Computed values

Compound; Space group; Case; Functional; E_form [eV per atom]; experimental value
LaNbSi; P4/nmm; spin polarisation off; DFT (r2SCAN); -0.59; -
Ba5Bi3O; I4/mcm; -; r2SCAN+rVV10; -1.59; -
HfZr2Rh3; P-3m1; -; DFT (PBEsol); -0.77; -
HfAu; P4/nmm; -; optB86b-vdW; -0.57; -
In2S3; R-3c; -; hybrid DFT (HSE06); -0.65; In2S3 (I41/amd): formation enthalpy -355.6 kJ/mol (298 K)
ZrTi2N3; Immm; -; DFT (r2SCAN); -1.89; -
La2Te2S; Pnma; -; hybrid DFT (HSE06); -2.05; -
Ca2ZrSi4O12; P2_1/m; -; DFT (r2SCAN); -3.27; -